Calculated properties

Q: What does r2SCAN+rVV10 give for the etch step (*Si)2(*SiH)Si(NH2) + H2O(g) + H2O(g) → (*Si)2Si(NH2)(OH) + *SiH2 + H2O(g) (H2O breaking the Si-Si dimer bond, with a second H2O as the proton's relay) on slab of Si(100)-(2×1) with one NH2 and one H bonded to every dimer, NH2 lining one side of the row and H the other (1.18 nm² slab model)?
A: The change in the cell's outward dipole (after the step, with any gaseous product gone, from the surface before the step) is 0.06 e Å.

Q: What does r2SCAN+rVV10 give for the reaction O-H* + WCl6 → O-WCl5* + HCl (first ligand exchange) on OH-terminated α-cristobalite SiO2(101) with 4.9 OH nm⁻² as single silanols (lateral cell size 1.63 nm²)?
A: The change in the cell's outward dipole (after the step, with any gaseous product gone, from the surface before the step) is -0.06 e Å.

Q: What does r2SCAN+rVV10 give for the etch step (*Si)2(*SiH)GeH → the surface without it + GeH2(g) (GeH2 leaving, with its neighbour's H) on (100) surface of Si0.5Ge0.5 in the 2×1 reconstruction with one H at each end of every dimer (at the Ge that starts bonded to H at 1.54, Si at 2.40, Si at 2.41 and Si at 2.44 Å, whose 2.41 Å bond breaks, whose 2.40 Å bond breaks, whose 2.44 Å bond breaks, 1.22 nm² cell) (remark: one random arrangement of the alloy; the saddle covers only part of the step)?
A: The change in the cell's outward dipole (at the transition state, from the surface before the step) is -0.05 e Å, the Hirshfeld charge of the reacting Ge atom (at the transition state) is 0.12 e and the Hirshfeld charge of the reacting H atom (at the transition state) is -0.06 e.